Computed values

Formula	System	Method	Remark	Zn 1s binding energy shift without final-state effects, relative to the Zn average in the defect-free film [eV]	Initial-state chemical shift of the Zn 1s XPS binding energy from the same atom's defect-free value [eV]
amorphous gallium zinc oxide with an atomic Ga:Zn ratio of 1:2	Zn atom (bonded to 4 O; 3.78 Å from the defect) at an O vacancy holding one H (charge -1; as H on metal; the missing O was bonded to 1 Ga and 2 Zn; nearest metals Zn at 1.5 Å, Ga at 1.6 Å, Zn at 1.9 Å, Ga at 3.2 Å and Zn at 3.2 Å)	DFT (r2SCAN)	not checked against measurements; a learned potential made the glass; metals trap two of the electrons, and in HSE06 such forms are almost never as stable as charge +1; without the cell's charged background, about 0.2 eV higher per unit of positive charge; with the core hole its sign may differ	-0.46	-0.05
amorphous indium zinc oxide with an atomic In:Zn ratio of 1:2	Zn atom (bonded to 5 O; 2.09 Å from the defect) at an O vacancy (charge +2; the missing O was bonded to 1 In and 3 Zn; nearest metals Zn at 2.0 Å, Zn at 2.1 Å, Zn at 2.5 Å, In at 2.8 Å and In at 2.9 Å)	DFT (r2SCAN)	not checked against measurements; a learned potential made the glass; includes a lasting rearrangement of the glass; without the cell's charged background, about 0.2 eV higher per unit of positive charge; with the core hole its sign may differ	0.41	0.21
amorphous gallium zinc oxide with an atomic Ga:Zn ratio of 1:1	Zn atom (bonded to 4 O and 1 H; to 4 O without the defect; 1.77 Å from the defect) at an O vacancy with one H 2.5 Å away (charge -1; as H on metal; the missing O was bonded to 1 Ga and 2 Zn; the metals nearest to the vacant site are Ga at 1.6 Å, Zn at 1.7 Å, Zn at 2.2 Å, Ga at 2.9 Å and Ga at 3.3 Å)	DFT (r2SCAN)	not checked against measurements; a learned potential made the glass; metals trap two of the electrons; without the cell's charged background, about 0.2 eV higher per unit of positive charge; with the core hole its sign may differ	0.01	-0.25
amorphous indium zinc oxide with an atomic In:Zn ratio of 2:1	Zn atom (bonded to 4 O; to 5 O without the defect; 2.73 Å from the defect) at an O vacancy (charge +2; the missing O was bonded to 3 In and 1 Zn; nearest metals In at 2.3 Å, In at 2.3 Å, In at 2.6 Å, Zn at 2.7 Å and In at 3.3 Å)	DFT (r2SCAN)	not checked against measurements; a learned potential made the glass; includes a lasting rearrangement of the glass; without the cell's charged background, about 0.2 eV higher per unit of positive charge; with the core hole its sign may differ	-0.17	0.08